Computed values

transition-state theory on ωB97M-V//r2SCAN+rVV10 predicts that the reaction Ru(acac)2(CO)2 → Ru(acac)2(CO)* + CO (Ru(acac)2(CO)2 = bis(acetylacetonato)dicarbonylruthenium) at a full inhibitor layer of bis(dimethylamino)dimethylsilane (bound by SiMe2(NMe2)2 + H* → SiC4H12N* + C2H7N; 2.1 per nm²), less one molecule per cell, on a-SiO2 with an OH site density of 4.1 sites/nm² (1.45 nm² cell, gas at 10 Pa) (remark: not checked against measurements; an unconfirmed saddle; one patch of a glass that a learned potential made; the reference layer relaxed to a lower form; the slab has a lower form; with estimated vibrations) has a log10 of net reaction events per site per second at 150 °C, disregarding competing reactions of -12.9, a log10 of net reaction events per site per second at 250 °C, disregarding competing reactions of -11.0 and a log10 of net reaction events per site per second at 350 °C, disregarding competing reactions of -9.9.